Computed values

We ran rev-vdW-DF2 on the reaction CF2C(O)CCO* → CFC(O)CCO* + F* on Cu(111) and found that its stretched C-F bond length in the TS geometry (bond breaking) is 2.15 Å, its abs(ν<sub>imag</sub>) at the TS, rigid slab is 198 cm⁻¹, its q<sub>ads</sub>(TS), net Bader charge is -1.09 e and its ZPE correction to the forward barrier is -0.05 eV.